Simulation summary

| Crystal | System | Functional | Result |
|---|---|---|---|
| clean (110) surface of tungsten | reaction Hf(NMe2)4 → C8H23HfN4* + H* (by C-H scission; Hf(NMe2)4 = tetrakis(dimethylamido)hafnium) at a full inhibitor layer of C6H6 (bound by C6H6 → C6H5* + ½ H2; 2.7 per nm²), lateral cell area: 1.48 nm² | r2SCAN+rVV10 | interatomic distance between the reacting carbon and hydrogen atoms at the transition state 2.36 Å; interatomic distance between the reacting hydrogen and tungsten atoms at the transition state 1.79 Å; interatomic distance between the reacting carbon and tungsten atoms at the transition state 3.94 Å |
| bare Ru(0001) | reaction Ru(EtCp)2 → C14H17Ru* + H* (by C-H scission; Ru(EtCp)2 = bis(ethylcyclopentadienyl)ruthenium) at a full inhibitor layer of benzaldehyde (bound by benzaldehyde → C7H5O* + ½ H2; 2.5 per nm²), less one molecule per cell,, 1.57 nm² cell | r2SCAN+rVV10 | interatomic distance between the reacting carbon and hydrogen atoms at the transition state 1.50 Å; interatomic distance between the reacting hydrogen and ruthenium atoms at the transition state 1.67 Å; interatomic distance between the reacting carbon and ruthenium atoms at the transition state 2.47 Å |